Computed values

Re$_3$Pb (P4mm), with the lattice vectors of Mn$_3$Pb / r²SCAN / mean NN distance 2.588 Å / ⟨d⟩ from the Re site to its 12 NNs 2.968 Å